Calculated properties

Crystal; Space group; Functional; Remark; Energy of mixing from Cs2PdI2Br4 and Na2PdI2Br4 in the I4/mmm structure [meV/atom]
tetragonal CsNaPdI2Br4; I-4m2; LDA; doubtful: the cell and its end members may not have kept one structure; 5.980